Simulation summary

At the r2SCAN+U level, K2Co3V2O8(OH)2 in C2/m, monoclinic shows a D_calc of 3.76 g/cc and a formation energy ΔE_cp relative to the most competing phases of -19 meV/atom. According to r2SCAN+U, Sr16GeV7O32 in P-1, triclinic has a D_calc of 5.26 g/cc and a formation energy ΔE_cp relative to the most competing phases of 2 meV/atom. According to r2SCAN, Nb15VN20 in Cm, monoclinic has a D_calc of 7.12 g/cc, a formation energy ΔE_cp relative to the most competing phases of 31 meV/atom, a crystal binding energy relative to isolated atoms of 6.69 eV per atom and a N(E_F) of 0.18 per eV per atom. According to r2SCAN, NaGaSe2 in Pna2_1, orthorhombic has a D_calc of 3.90 g/cc, a formation energy ΔE_cp relative to the most competing phases of 13 meV/atom and a crystal binding energy relative to isolated atoms of 3.25 eV per atom. According to r2SCAN0, Sr26PbO27 in Fm-3m has a D_calc of 5.29 g/cc and a formation energy ΔE_cp relative to the most competing phases of 8 meV/atom. At the r2SCAN level, K3Au3Sb2 in R-3m, rhombohedral shows a D_calc of 6.46 g/cc, a formation energy ΔE_cp relative to the most competing phases of -29 meV/atom and a crystal binding energy relative to isolated atoms of 2.79 eV per atom. According to r2SCAN, NbMo in Cmmm has a D_calc of 9.41 g/cc, a formation energy ΔE_cp relative to the most competing phases of 49 meV/atom, a crystal binding energy relative to isolated atoms of 6.09 eV per atom and a N(E_F) of 0.59 per eV per atom. At the r2SCAN level, Sc2AlSi in Amm2 shows a D_calc of 3.07 g/cc, a formation energy ΔE_cp relative to the most competing phases of 55 meV/atom, a crystal binding energy relative to isolated atoms of 4.74 eV per atom and a N(E_F) of 0.58 per eV per atom. At the HSE06 level, Tm2SnTe in I4_1/amd, tetragonal shows a D_calc of 8.48 g/cc and a formation energy ΔE_cp relative to the most competing phases of 2 meV/atom. At the r2SCAN+rVV10 level, Rb3Bi2I6Br3 in P-3m1, trigonal shows a D_calc of 4.62 g/cc, a formation energy ΔE_cp relative to the most competing phases of 34 meV/atom and a crystal binding energy relative to isolated atoms of 2.59 eV per atom. At the r2SCAN level, Sr4LaSe5 in I4/mmm, tetragonal shows a D_calc of 4.86 g/cc, a formation energy ΔE_cp relative to the most competing phases of 22 meV/atom, a crystal binding energy relative to isolated atoms of 4.70 eV per atom and a N(E_F) of 0.19 per eV per atom. According to PBEsol, YCrB4 in Pbam has a D_calc of 5.35 g/cc and a formation energy ΔE_cp relative to the most competing phases of -86 meV/atom. In the lab, it shows a density of 5.14 g/cm³ (YCrB4 type). According to r2SCAN+rVV10, Sc3Mg3In2 in P4/mmm, tetragonal has a D_calc of 4.05 g/cc, a formation energy ΔE_cp relative to the most competing phases of 37 meV/atom, a crystal binding energy relative to isolated atoms of 3.22 eV per atom and a N(E_F) of 0.51 per eV per atom. At the r2SCAN level, Eu5Ru2O12 in C2/m shows a D_calc of 7.30 g/cc, a formation energy ΔE_cp relative to the most competing phases of -6 meV/atom and a crystal binding energy relative to isolated atoms of 5.57 eV per atom. At the r2SCAN+U level, MoO3 in Ama2, orthorhombic shows a D_calc of 3.76 g/cc and a formation energy ΔE_cp relative to the most competing phases of 69 meV/atom. Experiment gives MoO3 (Pnma) a density of 4.696 g/cm³ (299 K). According to r2SCAN+rVV10, ScTe2 in P-3m1, trigonal has a D_calc of 5.50 g/cc, a formation energy ΔE_cp relative to the most competing phases of 160 meV/atom, a crystal binding energy relative to isolated atoms of 4.12 eV per atom and a N(E_F) of 0.60 per eV per atom.